Simulation summary

Task: estimate the DFT-PBE result for a neutral carbon interstitial in C₄Ti₃W (space group R-3m) (32-atom cell, from the pure elements).
Answer: defect formation energy 4.60 eV

Q: What does DFT-PBEsol give for a neutral lead interstitial in rock-salt lead(II) selenide (32-atom cell, Pb-rich) (remark: doubtful)?
A: The defect formation energy is 2.58 eV.